Calculations on SrAl₂ZrO₆ (space group P4/mmm) (at 2 GPa) with DFT-PBEsol yield a harmonic mean of the directional hole effective masses of 0.787 m_e.

Calculations on AlBN2 (space group P3m1) (+2% biaxial strain in the (0001) plane, other dimensions held) with DFT-PBE yield a harmonic mean of the directional hole effective masses of 0.786 m_e.